Calculated properties

Within HSE06 on r2SCAN geometries, Ia-3 In2O3 with 9.5×10²⁰ Nb atoms/cm³ occupying 3.12% of the In positions (neutral dopants periodically arranged on sites of symmetry 2 with 6-fold oxygen coordination, undoped lattice constants from r2SCAN, SOC omitted) (remark: not checked against measurements; another form is close in energy, and other methods may prefer it) is found to have a doped-to-undoped band velocity ratio at the Fermi surface, corrected for supercell band folding of 0.83, a fraction of spectral weight remaining in the unfolded band at the Fermi surface (FS) of 77 %, a contribution of niobium orbitals to the band on the Fermi surface (FS) of 12 % and a site-projected band weight at the Fermi surface (replaced atom, before doping) of 1.6 %.